{"formula": "α-cristobalite SiO2(101) with 2.4 OSiMe3 and 2.4 OH per nm²", "case": "surface Si atom (bonded to O and 2 C, and to O of the adsorbate; 1.4 Å below the adsorbate-free surface's top heavy atom) beside reacted benzaldehyde (turned into C8H9O (with CH3 from the slab, on Si)), coverage 0.61 per nm²", "xc": "r2SCAN on r2SCAN+rVV10 geometries", "remark": "one of several forms of this termination; other products may be lower", "Q_Bader of Si (ground state) [e]": 3.00, "Si Bader charge (core-hole state, incl. hole charge) [e]": 2.61}
{"formula": "bare Si(100) slab with p(2×2) dimer buckling", "case": "surface Si atom (bonded to 3 Si, and to Al of the adsorbate; 0.4 Å below the adsorbate-free surface's top heavy atom) beside intact adsorbed AlMeCl2, adsorbate coverage of 0.85 per nm²", "xc": "r2SCAN on r2SCAN+rVV10 geometries", "remark": "at best metastable, as a reacted form is lower", "Q_Bader of Si (ground state) [e]": -0.42, "Si Bader charge (core-hole state, incl. hole charge) [e]": -1.58}